| Compound | Space group | Theory | Result |
|---|---|---|---|
| triclinic C6H6N4O3Pb | P-1, #2 | r²SCAN+rVV10 shifted to the HSE06 gap | 589 nm refractive index along an indicatrix axis inclined at 40° to a 1.76; n(589 nm) at 28° from c 1.95; n(589 nm) at 21° from the b axis 2.24 |
| trigonal SnTbKCl6 | P-31c, #163 | r²SCAN+rVV10 shifted to the HSE06 gap | n⊥c (λ = 589 nm) 1.88; refractive index nc at 589 nm 1.81 |
| monoclinic MgHSe | C2/m, #12 | r²SCAN+rVV10 shifted to the HSE06 gap | index of refraction at 589 nm almost perpendicular to the ab-plane 1.95; 589 nm refractive index along an indicatrix axis inclined at 8° to a 2.00; refractive index n along [010] at λ = 589 nm 2.02 |
| Rb2LaCeSe4 | P2/m | r²SCAN+rVV10 shifted to the HSE06 gap | RI (λ = 589 nm, ⊥ ab plane) 2.05; refractive index n along [010] at λ = 589 nm 2.16; refractive index at 589 nm for light polarized along a 2.17 |
| rhombohedral Ga2PbSb2O7 | R32, #155 | r²SCAN shifted to the HSE06 gap | n⊥c (λ = 589 nm) 2.06; refractive index nc at 589 nm 1.98 |
| BaAg2SiSeS3 | P1 | r²SCAN shifted to the HSE06 gap | 589 nm refractive index along an indicatrix axis inclined at 42° to a 2.45; n(589 nm) at 49° from the b axis 2.57; n(589 nm) at 56° from c 2.59 |
| monoclinic SrVO5P | C2/c, #15 | r²SCAN+U shifted to the HSE06 gap | refractive index at 589 nm normal to the bc plane 1.72; refractive index n along [010] at λ = 589 nm 1.77; refractive index nc at 589 nm 3.51 |
| triclinic C7H10O5 | P1, #1 | r²SCAN+rVV10 shifted to the HSE06 gap | n(589 nm) at 17° from the b axis 1.55; n(589 nm) at 55° from c 1.60; 589 nm refractive index along an indicatrix axis inclined at 33° to a 1.62 |
| monoclinic ordered Ba0.5Ca0.5HPO4 | P21/c, #14 | r²SCAN shifted to the HSE06 gap | refractive index n for 589 nm light polarised nearly normal to the b–c plane 1.64; n(589 nm) at 3° from c 1.66; refractive index n along [010] at λ = 589 nm 1.66 |
| SrCd2P2 | P-3m1 | r²SCAN shifted to the HSE06 gap | n⊥c (λ = 589 nm) 3.63; refractive index nc at 589 nm 3.51 |
| Tl2HgSnTe4 | I-42m | r²SCAN shifted to the HSE06 gap + spin-orbit coupling | n⊥c (λ = 589 nm) 3.86; refractive index nc at 589 nm 4.69 |
| tetragonal CuYSe2 | P-421m, #113 | r²SCAN shifted to the HSE06 gap | n⊥c (λ = 589 nm) 3.11; refractive index nc at 589 nm 2.98 |